formula, space group, theory, net magnetic moment μ [μB per atom]
trigonal Na4CaOs3O12, "P3, No. 143", r²SCAN, 0.0
monoclinic LaTa3O9, "P21/m, No. 11", r²SCAN, 0.0
trigonal Ni5Ag3ZnIn9Sn2, "P3m1, No. 156", r²SCAN, 0.0
cubic Li3YN2, "Ia-3, No. 206", HSE, 0.0